r²SCAN+rVV10 run on (10-10)-oriented β-Si3N4 covered by NH2 and NH species at respective areal densities of 4.5 and 4.5 per nm², etch step (*N)2Si(OH)2 + H2O(g) + H2O(g) → (*N)Si(OH)3 + *NH + H2O(g) (H2O breaking the Si-N back bond, with a second H2O as the proton's relay; once the site has reacted with 1 H2O), in-plane cell area of 1.32 nm² finished: calculated gap between the highest occupied and lowest unoccupied levels of the thin slab before reaction, including surface states = 4.30 eV, calculated E_gap (thin slab, incl. surface states, TS) = 3.94 eV, calculated thin-slab E_gap incl. surface states after reaction and desorption of any volatile product = 4.18 eV
HSE06-D3(BJ)//r²SCAN+rVV10 run on slab of Si(110) whose top-layer atoms are each capped with one H, etch step (*Si)(*SiH)2Si• + FNO(g) → (*Si)(*SiH)2SiF + NO(g) (the dangling bond taking F from FNO), in-plane cell area of 1.25 nm² (remark: its k-points omit Γ, so the gap may be too wide) finished: calculated gap between the highest occupied and lowest unoccupied levels of the thin slab before reaction, including surface states = 1.57 eV, slab valence band maximum (VBM) including surface states, relative to vacuum, before reaction = -5.28 eV, position of the slab's lowest empty level prior to reaction, with the vacuum level set to zero = -3.71 eV
HSE06-D3(BJ)//r²SCAN+rVV10 run on (100) germanium with a 2×1 dimer reconstruction and every dimer atom singly F-terminated, etch step (*Ge)2GeF2 + Br2(g) → (*Ge)GeBrF2 + *GeBr (Br2 breaking the Ge-Ge back bond; once the site has reacted with 1 F2), in-plane cell area of 1.28 nm² (remark: its k-points omit Γ, so the gap may be too wide) finished: calculated gap between the highest occupied and lowest unoccupied levels of the thin slab before reaction, including surface states = 1.75 eV, slab valence band maximum (VBM) including surface states, relative to vacuum, before reaction = -7.62 eV, position of the slab's lowest empty level prior to reaction, with the vacuum level set to zero = -5.87 eV, calculated thin-slab E_gap incl. surface states after reaction and desorption of any volatile product = 1.77 eV, vacuum-referenced energy of the slab's highest occupied state after reaction and desorption of any volatile product = -7.60 eV, lowest unoccupied orbital energy ε_LUMO of the slab relative to E_vac (post-step, any volatile product removed) = -5.83 eV